Formula  Space group  Theory  Calculated band gap [eV]
KMg(NH)(NH₂)  Pnma  HSE  3.11